compound & space group & method & remark & net moment [μB per atom] \\
\hline
hexagonal scandium boride (Sc$_9$B) & No. 182 & r2SCAN meta-GGA & - & 0.61 \\
tetragonal yttrium zirconium niobium oxide (YZr$_2$NbO$_8$) & No. 121 & r2SCAN meta-GGA & - & 0.00 \\
CuPtMo2S6 & P312 & r2SCAN+rVV10 & - & 0.00 \\
hexagonal aluminum titanium nitride (AlTi$_2$N$_3$) & No. 194 & r2SCAN meta-GGA & - & 0.00 \\
monoclinic holmium cobalt iron chloride (HoCoFeCl$_7$) & No. 5 & r2SCAN+U+rVV10 & 4f moments left out; the magnetic order is undecided & 0.00 \\
MnNiZn2Ge2 & P-4m2 & r2SCAN meta-GGA & - & 0.00 \\
trigonal manganese iron scandium oxide (MnFe$_3$Sc$_4$O$_{12}$) & No. 157 & r2SCAN+U & the magnetic order is undecided & 0.00 \\
tetragonal Mg-Mn-Rh-Sn compound MgMnRhSn & No. 119 & r2SCAN meta-GGA & - & 1.03 \\
monoclinic niobium molybdenum carbide (Nb$_3$Mo$_2$C) & No. 12 & r2SCAN meta-GGA & - & 0.00 \\
tetragonal GaGe$_2$Bi & No. 122 & r2SCAN+rVV10 & - & 0.00 \\
Y3Fe2Si4 & Amm2 & r2SCAN meta-GGA & the magnetic order is undecided & 0.50 \\
trigonal magnesium selenide (Mg$_5$Se$_3$) & No. 143 & r2SCAN+rVV10 & - & 0.00 \\
rhombohedral yttrium iridium selenide (Y$_2$IrSe$_5$) & No. 166 & r2SCAN+rVV10 & - & 0.00 \\
CuBi & R-3m & optB86b-vdW & - & 0.00 \\
orthorhombic cobalt selenide (CoSe$_2$) & No. 62 & r2SCAN meta-GGA & the magnetic order is undecided & 0.05 \\
CBi2 & P2 & r2SCAN+rVV10 & - & 0.00 \\
brannerite-type ZnV2O6 & C2/m & r2SCAN+U & - & 0.00 \\
Cl$_5$GdRuY$_3$ & P1, No. 1 & r2SCAN+U & the magnetic order is undecided & 0.35 \\
orthorhombic palladium copper antimonide (PdCu$_2$Sb$_2$) & No. 31 & r2SCAN+rVV10 & - & 0.00 \\
NiMnS2 & Pmma & r2SCAN+rVV10 & - & 0.00 \\
RuPS3 & C2/m & r2SCAN+rVV10 & - & 0.00 \\
LiBa2Sr2AlMo2O12 & I41/amd & HSEsol & - & 0.00 \\
orthorhombic lithium molybdenum telluride (Li$_2$MoTe$_3$) & No. 28 & r2SCAN meta-GGA & - & 0.00 \\
tetragonal cadmium zinc telluride (CdZnTe$_2$) & No. 115 & r2SCAN+rVV10 & - & 0.00 \\